Q: What does r2SCAN with a full core hole give for an O atom (of a hydroxyl; neighbours Ga at 2.01 Å (which has 5 O), Zn at 2.01 Å (4 O), Zn at 2.10 Å (5 O); H at 0.971 Å; 0.97 Å from the defect) at interstitial H (charge +1; as a hydroxyl; nearest metals Ga at 2.4 Å, Zn at 2.4 Å, Zn at 2.5 Å, Zn at 2.8 Å and Ga at 2.9 Å) in amorphous InGaZnO4 (remark: such values missed their lab check; a learned potential made the glass)?
A: The E_onset(with defect) − E_onset(without defect) for the same atom's O K-edge absorption is 1.72 eV and the O K-edge NEXAFS centroid shift referenced to the same atom without the defect is 0.83 eV.

Q: What does r2SCAN with a full core hole give for an O atom (of a hydroxyl; neighbours Zn at 2.01 Å (which has 4 O), Zn at 2.09 Å (5 O), In at 2.21 Å (6 O); H at 0.974 Å; 0.97 Å from the defect) at interstitial H (charge +1; as a hydroxyl; nearest metals Zn at 2.3 Å, Zn at 2.5 Å, Zn at 2.5 Å, In at 2.6 Å and Ga at 2.7 Å) in amorphous indium gallium zinc oxide with an atomic ratio of In:Ga:Zn = 1:1:4 (remark: such values missed their lab check; a learned potential made the glass)?
A: The E_onset(with defect) − E_onset(without defect) for the same atom's O K-edge absorption is 1.89 eV and the O K-edge NEXAFS centroid shift referenced to the same atom without the defect is 1.11 eV.

Task: estimate the LAK with a full core hole on r2SCAN geometries result for an O atom (neighbours Ga at 1.85 Å (which has 4 O), Ga at 1.86 Å (4 O), In at 2.30 Å (6 O); 2.38 Å from the defect) at an O vacancy (charge 0; the missing O was bonded to 1 In and 3 Ga; nearest metals Ga at 1.4 Å, Ga at 1.5 Å, Ga at 2.4 Å, In at 2.4 Å and Ga at 3.2 Å) in amorphous In-Ga-Zn oxide (In:Ga:Zn = 1:3:2) (remark: such values missed their lab check; a learned potential made the glass).
Answer: E_onset(with defect) − E_onset(without defect) for the same atom's O K-edge absorption -0.09 eV and O K-edge NEXAFS centroid shift referenced to the same atom without the defect -0.21 eV

Q: What does LAK with a full core hole on r2SCAN geometries give for an O atom (neighbours Ga at 1.90 Å (which has 3 O), Ga at 2.14 Å (4 O), In at 2.19 Å (6 O), In at 2.37 Å (6 O); 2.61 Å from the defect) at an O vacancy (charge 0; the missing O was bonded to 1 In and 2 Ga; nearest metals Ga at 1.6 Å, Ga at 1.9 Å, In at 2.0 Å, Ga at 3.2 Å and In at 3.2 Å) in amorphous In-Ga oxide (In:Ga = 3:1) (remark: such values missed their lab check; a learned potential made the glass)?
A: The E_onset(with defect) − E_onset(without defect) for the same atom's O K-edge absorption is -0.66 eV and the O K-edge NEXAFS centroid shift referenced to the same atom without the defect is 0.02 eV.

Task: estimate the r2SCAN with half a core hole result for an O atom (neighbours Zn at 1.94 Å (which has 4 O), Ga at 2.06 Å (5 O), Zn at 2.12 Å (5 O), In at 2.30 Å (5 O); 3.25 Å from the defect) at an O vacancy (charge 0; the missing O was bonded to 3 In and 1 Zn; nearest metals In at 1.8 Å, Zn at 1.8 Å, In at 2.5 Å, In at 3.1 Å and Zn at 3.6 Å) in amorphous In-Ga-Zn oxide (In:Ga:Zn = 4:2:3) (remark: such values missed their lab check; a learned potential made the glass).
Answer: E_onset(with defect) − E_onset(without defect) for the same atom's O K-edge absorption 0.04 eV and O K-edge NEXAFS centroid shift referenced to the same atom without the defect -0.08 eV

Q: What does r2SCAN with half a core hole give for an O atom (neighbours Ga at 1.87 Å (which has 4 O), Ga at 1.91 Å (4 O), Ga at 1.93 Å (5 O); 2.3 Å from the defect) at an O vacancy (charge +2; the missing O was bonded to 3 Ga; nearest metals Ga at 2.0 Å, Ga at 2.1 Å, Ga at 2.7 Å, Ga at 3.0 Å and Ga at 3.0 Å) in amorphous-phase Ga2O3 (remark: such values missed their lab check; a learned potential made the glass)?
A: The E_onset(with defect) − E_onset(without defect) for the same atom's O K-edge absorption is 0.43 eV and the O K-edge NEXAFS centroid shift referenced to the same atom without the defect is 0.16 eV.

Task: estimate the LAK with a full core hole on r2SCAN geometries result for an O atom (neighbours Zn at 1.87 Å (which has 3 O), Ga at 1.88 Å (5 O), Zn at 2.09 Å (4 O), In at 2.36 Å (6 O); 2.41 Å from the defect) at an O vacancy (charge +2; the missing O was bonded to 1 Ga and 3 Zn; nearest metals Zn at 2.2 Å, Zn at 2.4 Å, Ga at 2.7 Å, Zn at 2.9 Å and In at 3.5 Å) in amorphous indium gallium zinc oxide with an atomic ratio of In:Ga:Zn = 1:2:1 (remark: such values missed their lab check; a learned potential made the glass).
Answer: E_onset(with defect) − E_onset(without defect) for the same atom's O K-edge absorption -0.02 eV and O K-edge NEXAFS centroid shift referenced to the same atom without the defect -0.31 eV

Task: estimate the r2SCAN with half a core hole result for an O atom (neighbours Zn at 1.96 Å (which has 4 O), In at 2.03 Å (5 O), In at 2.13 Å (5 O); 2.53 Å from the defect) at an O vacancy (charge +2; the missing O was bonded to 4 In; nearest metals In at 2.1 Å, In at 2.3 Å, In at 2.6 Å, In at 2.7 Å and Zn at 3.0 Å) in amorphous indium-zinc oxide (1:1 In:Zn) (remark: such values missed their lab check; a learned potential made the glass; includes a lasting rearrangement of the glass).
Answer: E_onset(with defect) − E_onset(without defect) for the same atom's O K-edge absorption -0.95 eV and O K-edge NEXAFS centroid shift referenced to the same atom without the defect -0.18 eV

Task: estimate the LAK with a full core hole on r2SCAN geometries result for an O atom (neighbours Ga at 1.87 Å (which has 4 O), In at 2.15 Å (6 O), In at 2.19 Å (6 O); 3.26 Å from the defect) at an O vacancy (charge +2; the missing O was bonded to 1 In and 2 Ga; nearest metals Ga at 1.8 Å, In at 2.3 Å, Ga at 2.7 Å, Ga at 2.8 Å and In at 3.2 Å) in amorphous indium-gallium oxide (1:1 In:Ga) (remark: such values missed their lab check; a learned potential made the glass; includes a lasting rearrangement of the glass).
Answer: E_onset(with defect) − E_onset(without defect) for the same atom's O K-edge absorption -1.14 eV and O K-edge NEXAFS centroid shift referenced to the same atom without the defect 0.36 eV

Task: estimate the r2SCAN with a full core hole result for an O atom (neighbours Ga at 1.83 Å (which has 4 O), Ga at 1.86 Å (3 O), Zn at 1.93 Å (4 O); 2.71 Å from the defect) at an O vacancy (charge 0; the missing O was bonded to 3 In and 1 Ga; nearest metals Ga at 1.8 Å, In at 2.0 Å, In at 2.4 Å, In at 2.5 Å and Ga at 3.5 Å) in amorphous In-Ga-Zn oxide (In:Ga:Zn = 2:1:2) (remark: such values missed their lab check; a learned potential made the glass).
Answer: E_onset(with defect) − E_onset(without defect) for the same atom's O K-edge absorption -0.28 eV and O K-edge NEXAFS centroid shift referenced to the same atom without the defect -0.08 eV

Task: estimate the r2SCAN with half a core hole result for an O atom (of a hydroxyl; neighbours In at 2.16 Å (which has 6 O), Zn at 2.16 Å (5 O), Zn at 2.18 Å (5 O); H at 0.966 Å; 0.97 Å from the defect) at interstitial H (charge +1; as a hydroxyl; nearest metals Zn at 2.6 Å, Zn at 2.6 Å, In at 2.6 Å, Zn at 2.8 Å and Zn at 2.8 Å) in amorphous indium gallium zinc oxide with an atomic ratio of In:Ga:Zn = 5:1:6 (remark: such values missed their lab check; a learned potential made the glass; includes a lasting rearrangement of the glass).
Answer: E_onset(with defect) − E_onset(without defect) for the same atom's O K-edge absorption 1.84 eV and O K-edge NEXAFS centroid shift referenced to the same atom without the defect 1.33 eV

Q: What does LAK with a full core hole on r2SCAN geometries give for an O atom (of a hydroxyl; neighbours In at 2.12 Å (which has 5 O), In at 2.21 Å (6 O), Zn at 2.36 Å (5 O); H at 0.984 Å; 0.98 Å from the defect) at interstitial H (charge +1; as a hydroxyl; nearest metals Ga at 2.5 Å, In at 2.5 Å, In at 2.5 Å, Zn at 2.7 Å and In at 3.3 Å) in amorphous indium gallium zinc oxide with an atomic ratio of In:Ga:Zn = 4:1:1 (remark: such values missed their lab check; a learned potential made the glass)?
A: The E_onset(with defect) − E_onset(without defect) for the same atom's O K-edge absorption is 2.06 eV and the O K-edge NEXAFS centroid shift referenced to the same atom without the defect is 0.99 eV.